## CdFeMg$_2$O$_4$ [P4/mmm], at 7.5 GPa
SevenNet-l3i5 (machine-learned potential) results
mean atomic volume: 11.5 Å³/atom

## SrPbTi2O6 [I-42m]
DFT (PBE) results
lattice parameter a: 5.581 Å
unit-cell edge length c: 7.920 Å
density ρ: 6.550 g cm⁻³
average nearest-neighbor distance: 2.122 Å
minimum distance from Sr to its nearest neighbors: 2.692 Å
maximum distance from Sr to its first-shell neighbors: 2.903 Å

## AlAs$_6$B$_5$ [P$\bar{6}$2m]
GFN1-xTB (tight binding) results
remark: doubtful: the gap is so narrow that the bands may be inverted
electron effective mass: 0.45 m0

## ordered Sr$_{0.5}$Ca$_{0.5}$SnO$_3$ [Imm2]
rigid-ion Morse (force field) results
frequency of the lowest Γ-point optical mode (negative values denote imaginary frequencies): 56.32 cm^-1

## CoRh [Pm$\bar{3}$m]
DFT (LDA) results
remark: doubtful: it includes the strain energy of another functional's geometry
relative energy E$_{rel}$ (reference: P$\bar{6}$m2 structure): 186.3 meV per atom

## NiAs-type BeS
GW (G₀W₀@PBE) results
calculated lowest direct band-gap energy E$_{dir}$: 4.442 eV

## PbSnSTe [P4/mmm], at 1.5 GPa
DFT (PBE) results
lattice parameter a: 4.391 Å
unit-cell edge length c: 6.163 Å
density ρ: 6.785 g cm⁻³
average nearest-neighbor distance: 3.081 Å
average nearest-neighbor distance at the 6-coordinate Pb site: 3.097 Å

## BaF$_7$NiY [C2/c]
PBE+U results
mean atomic volume: 14.6 Å³/atom

## SnGe [F-43m]
PET-MAD-S 1.6 (machine-learned potential) results
relative energy E$_{rel}$ (reference: I$\bar{4}$m2 structure): -266.3 meV per atom

## ClCsFK [P4/mmm]
PET-MAD-S 1.6 (machine-learned potential) results
mean atomic volume: 32.9 Å³/atom

## O$_6$SnSr$_2$Zr [P4/mmm]
DFT (PBEsol) results
formation energy per atom: -2.85 eV/atom

## Cd$_2$MgSe$_6$Zn$_3$ [P31m]
DFT (LDA) results
mean atomic volume: 23.9 Å³/atom

## CrSe$_2$V [C2/m], +1.2% uniaxial strain along [010]
DFT (PBE) results
magnetic moment per atom: 0.00 μ_B/atom

## hcp Sn [P63/mmc]
MACE-MPA-0 (machine-learned potential) results
remark: without LO-TO splitting
highest phonon wavenumber at q = 0 (without LO–TO splitting): 80 cm^-1
experimental value: Sn (β-Sn, I41/amd): highest zone-centre phonon = 132.5 cm⁻¹ (Γ5 mode, neutron scattering)

## FeOCl-type BrNTi, +1.5% biaxial strain in the (001) plane
WC results
remark: doubtful
directional harmonic mean hole mass ⟨1/m$_h$*⟩⁻¹: 0.243 m0

## HfTi6C2N5 [R3m], -3.6% biaxial strain in the (0001) plane
DFT (PBEsol) results
lattice parameter a: 2.918 Å
unit-cell edge length c: 53.10 Å
density ρ: 7.121 g cm⁻³
average nearest-neighbor distance: 2.091 Å
minimum distance from Hf to its nearest neighbors: 2.181 Å
maximum distance from Hf to its first-shell neighbors: 2.191 Å

## BiScSeTe$_2$, free-standing 2D crystal, +4.8% uniaxial strain along a shortest lattice vector
HSEsol results
calculated lowest direct band-gap energy E$_{dir}$: 1.422 eV

## Cu2As2O7 [C2], +2% biaxial strain in the (100) plane, other dimensions held
DFT (PBE) results
remark: not the ground state
electronic DOS in a window of about ±0.4 eV centered on the Fermi energy: 0.180 states/eV per atom
spin polarization around the Fermi energy: -4.44 %
largest single-site spin moment (m$_{max}$): 0.575 μ_B
average in-plane stress (tensile positive): 3.672 GPa

## MnNiP [P$\bar{6}$2m], +1.6% biaxial strain in the (11-20) plane
DFT (PBEsol) results
magnetic moment per atom: 0.75 μ_B/atom

## ScSbGe2Te2 [P4mm], +1% biaxial strain in the (001) plane
DFT (PBEsol) results
lattice parameter a: 3.953 Å
unit-cell edge length c: 8.988 Å
density ρ: 6.705 g cm⁻³
average nearest-neighbor distance: 2.908 Å
minimum distance from Ge to its nearest neighbors: 2.795 Å
maximum distance from Ge to its first-shell neighbors: 2.946 Å

## half-Heusler NiSiTi
PBE+SOC results
Voigt–Reuss–Hill shear modulus: 93.34 GPa
E$_{Hill}$: 233.8 GPa
elastic stiffness coefficient c$_{11}$: 264.9 GPa
elastic stiffness coefficient c$_{12}$: 103.7 GPa
elastic stiffness coefficient c$_{44}$: 103.0 GPa

## LaSnAlTiO6 [F-43m]
SCAN results
remark: doubtful
directional harmonic mean hole mass ⟨1/m$_h$*⟩⁻¹: 0.861 m0

## InNbS$_4$, free-standing 2D crystal
HSEsol results
calculated band gap: 0.68 eV

## ordered Zr$_{0.5}$Ti$_{0.5}$Si$_2$ [Amm2]
DFT (PBE) results
lattice parameter a: 3.628 Å
lattice parameter b: 3.623 Å
unit-cell edge length c: 14.23 Å
density ρ: 4.464 g cm⁻³
average nearest-neighbor distance: 2.544 Å
minimum distance from Ti to its nearest neighbors: 2.622 Å

## ordered CdS$_{0.25}$Se$_{0.25}$Te$_{0.5}$ [P3m1], P3m1 order with 40% unlike pairs
Stillinger-Weber (force field) results
ΔE relative to the P3m1 ordered structure (20% unlike pairs): -0.040 meV per atom

## MoS$_2$TaTe$_2$ [P3m1]
LAK results
electronic DOS in a window of about ±0.2 eV centered on the Fermi energy: 0.521 states/eV per atom

## AlTaSe2Te2, sheet, -3% uniaxial strain along a shortest lattice vector
DFT (PBEsol) results
remark: doubtful
energy difference ΔE with respect to the unstrained lattice: 6.129 meV per atom

## KSbO3 [R-3]
DFT (LDA) results
remark: doubtful
directional harmonic mean hole mass ⟨1/m$_h$*⟩⁻¹: 4.228 m0

## HfZrAs4 [Pmn21]
DFT (LDA) results
electronic DOS in a window of about ±0.4 eV centered on the Fermi energy: 0.170 states/eV per atom

## NbTaV [Imma]
DFT (PBE) results
maximum distance from V to its first-shell neighbors: 2.613 Å

## galena (PbS) [Fm-3m]
LDA (VWN) results
calculated lowest direct band-gap energy E$_{dir}$: 0.361 eV
experimental value: smallest direct gap = 0.41 eV (rocksalt, 300 K)

## As$_2$EuNi$_2$ [I4/mmm]
SevenNet-0 (machine-learned potential) results
formation energy per atom: -0.74 eV/atom